Calculated properties

compound  system  functional  remark  result
unpassivated, adsorbate-free Si(001) surface, 2×1  reaction SiH3CH3(g) → SiH3* + CH3* (dissociative adsorption; the two halves go to the two atoms of one dimer) at whichever two nearby dimer atoms give the lowest path (bare Si and bare Si), in-plane supercell area 2.36 nm²  HSE06-D3(BJ)//r2SCAN+rVV10  not checked against measurements  E$_{ads}$ before reaction (negative = bound) -0.73 eV; reaction energy relative to the separated reactants -2.43 eV
hydroxylated α-cristobalite SiO$_2$(101) with 4.9 single silanols per nm²  reaction O-Hf(NEtMe)3* + H2S → O-Hf(NEtMe)2(SH)* + HNEtMe (co-reactant's ligand exchange; following O-H* + Hf(NEtMe)4 → O-Hf(NEtMe)3* + HNEtMe; the grafted Hf is bonded to one O and one OH of the surface), in-plane supercell area 1.63 nm²  HSE06-D3(BJ)//r2SCAN+rVV10  not checked against measurements  E$_{ads}$ before reaction (negative = bound) -0.51 eV; reaction energy with both reactants and products at infinite separation -0.29 eV; reaction energy at the most stable site found, from separated reactants to separated products -0.57 eV; E$_{rxn}$ with the gaseous product still adsorbed, relative to the separated reactants -0.76 eV; ΔE$_{des}$ of the gaseous product 0.46 eV
Cl-covered Si(001)-2×1  reaction Ge2H6(g) + Cl* → GeH3* + GeH3Cl(g) (exchange with a surface group; the two bonds swap partners) at a surface Ge atom next to Si, 2.36 nm² cell  RPBE//r2SCAN+rVV10  not checked against measurements  E$_{ads}$ before reaction (negative = bound) 0.15 eV; reaction energy with both reactants and products at infinite separation -0.11 eV; E$_{rxn}$ with the gaseous product still adsorbed, relative to the separated reactants 1.08 eV